MoPt2GeSi2 in Pmc21
functional: r2SCAN
N(EF) with SOC: 0.20 per eV per atom